Calculated properties

HSE06 predicts that a neutral Mo vacancy (site 1 of 7) in Ti3Mo13 [Amm2] (32-atom cell, Ti-rich) (remark: doubtful: it includes the strain energy of another functional's geometry) has a formation enthalpy of 3.88 eV. TASK predicts that F6SrTe [No. 12] (remark: doubtful) has a CBM effective mass of 1.65 m₀. PBEsol predicts that ordered AlP0.2Sb0.8 [No. 82] has a heat of formation of -0.20 eV/atom. MACE-MPA-0 (machine-learned potential) predicts that the (110) surface of TaRh4Al5 [P4/mmm] (4.2 Å film) has a γ_surf of 1.90 J/m^2.